rutile tin(IV) oxide (P42/mnm), N incorporated on the O sublattice, charge +2, spin 1/2, about C1 symmetry, nucleus: Sn with 5 O at 1.94 to 2.44 Å and 1 N at 2.06 Å, 2.06 Å from the atom with the most spin by HSE (remark: this charge is never the stable one; the isotropic part lacks core polarization) → smallest-magnitude principal value of the ¹¹⁹Sn hyperfine tensor 326 MHz, intermediate-magnitude principal value of the ¹¹⁹Sn hyperfine tensor 331 MHz, A(¹¹⁹Sn) principal value (largest in magnitude) 342 MHz
reaction N2H4* + Cl* → NH2NH* + HCl* on the Mo(321) surface by RPBE//rev-vdW-DF2 (remark: only an estimate, as no saddle converged) → activation energy Ea (reference: reactants adsorbed separately) 1.83 eV
elemental silicon (Si), Au–O complex (Au_{Si}–O_{i}), charge 0, Cs symmetry, local vibrational mode: the 2nd highest of 2, mostly of atoms other than the defect's O by HSE06 at r²SCAN's lattice → harmonic frequency calculated in the 64-atom host supercell with one k-point 604 cm^-1
AlH(CH3)2I(a) → AlH(CH3)I(a) + CH3(a) at the Al-terminated Al3Ta(110) surface by rev-vdW-DF2 (remark: this method missed its lab check) → transition-state energy relative to the adsorbed reactant 0.67 eV